First-principles data

r2SCAN on HSE06 geometries run on diamond cubic Si (Fd-3m), Sn on Si's site next to interstitial F, charge 0, spin 1/2, about Cs symmetry, nucleus: Si with 4 Si at 2.33 to 2.37 Å, 3.22 Å from the atom with the most spin, mean of 2 alike (remark: this charge is never the stable one; probably depends on the cell's size; the isotropic part lacks core polarization) finished: Si-29 contact hyperfine constant = -27.3 MHz, b(²⁹Si) (A∥ = a + 2b) = 0.62 MHz